According to r²SCAN, Sc4Ir2CuZn in #166 has a main component V_zz of the EFG tensor at Cu of 0.15 ×10²¹ V/m², a copper electric field gradient (EFG) asymmetry parameter of 0.00, a magnitude of e²qQ/h at the Cu site of 0.773 MHz, a position of the highest-frequency peak in the copper NQR spectrum of 0.387 MHz, a main component V_zz of the EFG tensor at Zn of -0.23 ×10²¹ V/m² and a zinc electric field gradient (EFG) asymmetry parameter of 0.00. At the r²SCAN level, YMgCu10 in #47 shows a R(450 nm) of 56 %, a R(550 nm) of 65 %, a R(633 nm) of 69 % and a R(650 nm) of 71 %. At the r²SCAN level, AgMnS2 in P63/mmc shows a color coordinate L* of 62, a CIELAB a* of -4, a CIELAB b* of -4 and a chroma (C*_ab) of 5. According to r²SCAN, ZrTi3 in #59 has a real part of the dielectric function at 633 nm of -0.32 and an imaginary relative permittivity (2nk) at 633 nm of 30.